DFT results

According to AM05, GeTe2 [P41212] has a formation energy of 0.06 eV/atom.
At the rSCAN level, ScInGaAlN4 [Pm] shows a formation energy of -1.01 eV/atom.
According to HSE06, Pb2Pd [I4/mcm] (remark: doubtful: it includes the strain energy of another functional's geometry) has a formation energy of -0.31 eV/atom.
According to PET-OMat-S (machine-learned potential), PuZn2 [Fd-3m] has a formation energy of -0.23 eV/atom.
According to rev-vdW-DF2, NbSnS2Se2 [C2/m] has a formation energy of -0.66 eV/atom.
At the rev-vdW-DF2 level, Te6As3P5 [Pm] shows a formation energy of 0.13 eV/atom.
At the PET-OMAD-S (machine-learned potential) level, BiLa3S2 [P-3m1] shows a formation energy of -1.68 eV/atom.
According to MS0, LaMo2O8Y [I-4m2] (remark: doubtful: it includes the strain energy of another functional's geometry) has a formation energy of -2.76 eV/atom.
At the LDA level, Cs2FeH6Mg [P-3m1] shows a formation energy of -0.42 eV/atom.
At the HSE06+D3(BJ) level, a free-standing 2D crystal of Ga4In2SeTe5 [Cm] (1 monolayer) (remark: doubtful: it includes the strain energy of another functional's geometry) shows a formation energy of -0.30 eV/atom.
At the r²SCAN level, C5Si4Ti [Cm] shows a formation energy of -0.28 eV/atom.
At the HSE06 level, Cu4In4S4SeTe3 [P1] shows a formation energy of -0.49 eV/atom.